Q: What does PBEsol on r2SCAN geometries give for solute Ta atoms in dimolybdenum nitride (Mo2N) (No. 141) (rich limits set by the pure elements or spontaneous vacancies, ignoring other compounds) (remark: the same calculation in r2SCAN missed its lab check; the host's order may not be its lowest; the perfect host can distort, which makes this less sure; this route is in doubt)?
A: The equilibrium activation energy for diffusion by the Mo vacancy mechanism, relative to its most stable site (Mo-rich limit) is 3.11 eV and the equilibrium activation energy Q for diffusion via Mo vacancies in the N-rich limit, measured from its lowest-energy site is 2.81 eV.